Calculated properties

formula & space group & theory & lowest optical phonon at the zone centre (negative if imaginary) [cm⁻¹] \\
\hline
Al2 As2 Ga1 P1 & Immm & GGA-PBEsol & 79.32 \\
cadmium mercury zinc telluride CdHg$_{2}$Zn$_{2}$Te$_{5}$ & I-4m2 & Stillinger-Weber (force field) & 32.59 \\
intermetallic Fe$_{2}$CoPt$_{3}$ & Cmmm & SevenNet-0 (machine-learned potential) & 62.82 \\
yttrium rhodium gallium silicide YRh$_{2}$GaSi & P4/nmm & PET-OMat-S (machine-learned potential) & 65.04 \\
intermetallic Hf$_{3}$MoRu$_{2}$ & P4/mmm & GGA-PBEsol & 75.79 \\
intermetallic BaAu$_{2}$InSn & I-4m2 & GGA-PBEsol & 50.38 \\
Bi2 Sb1 Sc1 Te6 & Pm & PET-OMAD-S+D3(BJ) (machine-learned potential) & 45.63 \\
yttrium scandium silicide YScSi & I4/mmm & SevenNet-l3i5 (machine-learned potential) & 93.46 \\
titanium selenide Ti$_{2}$Se$_{3}$ & R-3c & MACE-MPA-0 (machine-learned potential) & 60.54 \\
intermetallic BaZn$_{2}$Bi$_{2}$ & P-3m1 & PET-OMat-S (machine-learned potential) & 30.30 \\
Ag5Sn & C2/m & PET-OMAD-S (machine-learned potential) & 61.94 \\
intermetallic Au$_{5}$Ag$_{2}$Cu & I4/mmm & GGA-PBEsol & 57.38 \\
Ca2LaAg2Ge2 & R-3m & PET-OMat-S (machine-learned potential) & 54.95 \\
Cl4 Cs2 O2 Os1 & I4/mmm & MACE-MPA-0 (machine-learned potential) & -25.76 \\
CaRh2GaGe & I4mm & MACE-MPA-0 (machine-learned potential) & 105.0 \\
intermetallic Ti$_{2}$InAl & P4/mmm & GGA-PBEsol & 115.7 \\